Calculated properties

When a (10-10) film of NbN (about 8 Å thick, with Mo for the outermost Nb) is calculated with GGA-PBE, the density of states within about 0.2 eV of the Fermi level is 0.515 states/eV per atom and the spin polarisation near the Fermi level is 39.69 %.
We ran HSE on the (11-20) surface of Sn2SeTe in R-3m (4.3 Å film) and found that its electron affinity is 3.53 eV.
Experimentally, HfS2 (P-3m1) has a density of 6.18 g/cm³ (pycnometry). We ran PBE+D3(BJ) on hafnium disulphide in P6₃/mmc, hexagonal and found that its lattice constant a is 3.502 Å, its lattice constant c is 12.07 Å, its density is 6.286 g/cm³, its mean distance to the nearest neighbour is 2.555 Å and its mean spacing of the layers is 6.034 Å.
We ran GGA-PBE on the (112̄0) surface of magnesium germanium nitride in P3m1, trigonal (4.9 Å film) and found that its mean distance to the nearest neighbour is 1.871 Å, its distance between the film's outermost nuclei is 3.545 Å and its shortest distance between two atoms is 1.761 Å.
We ran GGA-PBEsol on VTaC2 in P4/mmm and found that its formation energy is -0.54 eV per atom.
When neutral V_P in ThCr2Si2-type LaCo₂P₂ (25-atom cell, from the pure elements) is calculated with MACE-MPA-0 (machine-learned potential), the formation energy is 3.11 eV.
We ran revPBE+D3(BJ) on Ge substituting for Sb (site 5 of 5) in BiSb5Te6 in P3m1 (6.67% Ge) (remark: doubtful) and found that its net spin moment of the cell is 0.170 μB and its largest spin moment on one atom is 0.018 μB.
We ran GGA-PBEsol on a neutral Se vacancy in ThGeSe in I4/mmm (30-atom cell, from the pure elements) and found that its formation energy is 4.07 eV.